PBEsol gives Cd2SiO4 (space group Pbam) a density of 6.931 g/cm^3, a mean nearest-neighbor separation of 1.940 angstrom, a cell length a of 5.421 angstrom, a b lattice parameter of 9.632 angstrom, a c lattice constant of 2.908 angstrom and an average nearest-neighbor distance at the 5-coordinate Cd site of 2.288 angstrom.